DFT results

| Compound | Space group | Functional | Remark | Result |
|---|---|---|---|---|
| GaSiO3 | P-31m, No. 162 | DFT (PBEsol) | - | mean long-wavelength refractive index 1.885; Δn (ne − no) 0.083 |
| Ca2PtH4 | I4/mmm, No. 139 | DFT (PBEsol) | doubtful | mean long-wavelength refractive index 6.296 |
| KLaSe2 | P-3m1, No. 164 | DFT (PBEsol) | - | mean long-wavelength refractive index 2.310; Δn (ne − no) -0.347 |
| CsAg3Se2 | P-3m1, No. 164 | DFT (PBEsol) | - | mean long-wavelength refractive index 2.296; Δn (ne − no) -0.346 |